First-principles data

formula & symmetry & system & theory & atomic volume [Å³/atom] \\
\hline
ordered Hf0.2Ti0.8S0.6Se1.4 & P3m1 & - & r2SCAN+D3(BJ) & 21.7 \\
IrNaSSe & R3m & - & vdW-DF2 & 25.3 \\
Lu2Ba3O7 & I4/mmm & at 6 GPa & HSE06 & 16.0 \\
Rb2SCl6 & Fm-3m & +0.5% uniaxial strain along [111] & GGA-PBEsol & 26.5 \\